[r2SCAN] W₃TaS₇Te [P1] (remark: doubtful): density of electronic states g(E) within roughly 0.4 eV on either side of the Fermi level = 0.253 states/eV per atom
[r2SCAN] MgSnZn2O4 [Cm], (010) surface, 8.4 Å film: surface formation energy = 0.54 J/m^2
[HSEsol+SOC] RhSrBaGe [R3m] (remark: doubtful): mean carrier speed at the Fermi energy = 2.919 10⁵ m/s
[PET-OMat-S (machine-learned potential)] moissanite-6H (silicon carbide), Cd_Si defect (site 3 of 3), 1 in every 24 substituted: substitution energy = 5.59 eV
[HSE06] Zn₄Hg₃Te₇ [Cm], Cd_Zn defect (site 4 of 4), 1 in every 12 substituted (remark: doubtful: it includes the strain energy of another functional's geometry): substitution energy = 0.00 eV
[PET-MAD-S 1.6 (machine-learned potential)] PdRh₄Ti₅ [P4/mmm]: bulk modulus K = 159 GPa
[LDA] cubic BaFeO3 [Pm-3m]: density of electronic states g(E) within roughly 0.4 eV on either side of the Fermi level = 0.278 states/eV per atom, spin polarization near the Fermi level = -22.85 %, largest single-site spin moment (m_max) = 2.823 Bohr magnetons
[r2SCAN] hafnium(IV) nitride (Hf₃N₄) [R3̄m], (112̄0) surface plane, film thickness 5.1 Å: E_vac − E_CBM = 2.48 eV
[HISS+SOC] CdLiPSe₄(100) surface [I4̄], film thickness 12.4 Å: E_vac − E_CBM = 3.52 eV
[HSE06] Au₃Mn, slab cut parallel to the (100) plane, thickness ≈ 8 Å: WF = 4.62 eV
[r2SCAN] YLiS₂ [I4₁/amd], Y_Li× defect, 32 atoms per supercell: mean outward displacement of first-shell atoms from the defect site = -0.005 Å, largest displacement magnitude among host-lattice atoms = 0.179 Å
[r2SCAN+rVV10] Au₄Ti [C2/m], Bi_Ti defect, 1 in every 6 substituted: density of electronic states g(E) within roughly 0.4 eV on either side of the Fermi level = 0.528 states/eV per atom
[PET-OMat-S+D3(BJ) (machine-learned potential)] Ag2CdSiSeTe3 [Cm]: Voigt–Reuss–Hill shear modulus = 11.99 GPa, E_Hill = 31.77 GPa, ν (Hill average) = 0.325, longitudinal sound velocity vl (polycrystalline) = 2.820 km s⁻¹, isotropic aggregate VS = 1.436 km s⁻¹, Debye temperature derived from elastic moduli = 155.6 K
[PET-MAD-S 1.6+D3(BJ) (machine-learned potential)] BaPtTe [Cmcm]: Voigt–Reuss–Hill shear modulus = 29.52 GPa, E_Hill = 76.67 GPa, ν (Hill average) = 0.299, longitudinal sound velocity vl (polycrystalline) = 3.403 km s⁻¹, isotropic aggregate VS = 1.824 km s⁻¹, Debye temperature derived from elastic moduli = 198.1 K
[SCAN+rVV10] MoCu [P4/mmm], (101) surface, 8.7 Å film: density of electronic states g(E) within roughly 0.2 eV on either side of the Fermi level = 0.709 states/eV per atom
[PBEsol] SnCuBa(110) surface [C2/m], film thickness 8.3 Å: density of electronic states g(E) within roughly 0.2 eV on either side of the Fermi level = 0.524 states/eV per atom
[DD-PBE0] ZnCdSi₂P₄ [I4̄], Au_Cd defect, 1 in every 5 substituted (remark: doubtful: the moment doesn't fit the electron count, so bands are partly filled on this k-mesh): computed largest gap near EF = 1.239 eV, computed HOMO-LUMO energy gap ΔEHL = 0.000 eV, cell spin magnetic moment = 0.750 Bohr magnetons, largest single-site spin moment (m_max) = 0.121 Bohr magnetons
[PBEsol] KGeNO(100) surface [Pca2₁], film thickness 5.7 Å: ionization energy = 4.25 eV
[PBEsol] Al₅CuPt₂ [Cmmm]: density of electronic states g(E) within roughly 0.4 eV on either side of the Fermi level = 0.336 states/eV per atom
[HSE06] AlCoF₆(101̄0) surface [R3̄], film thickness 7.2 Å: ionization energy = 10.73 eV
[HSE06] Pb4S3Se [P21/m], (010) surface, 6.3 Å film: ionization energy = 4.86 eV
[r2SCAN+SOC] InAgBa₄(101) surface [P4/mmm], film thickness 7.9 Å: density of electronic states g(E) within roughly 0.2 eV on either side of the Fermi level = 0.938 states/eV per atom
[PBEsol] Na₂KPO₃S [Cm]: computed largest gap near EF = 3.928 eV, computed HOMO-LUMO energy gap ΔEHL = 3.928 eV
[r2SCAN+D3(BJ)] Tl₂SrO₂ [R3̄m], 2D sheet, N = 2 layers: ionization energy = 5.21 eV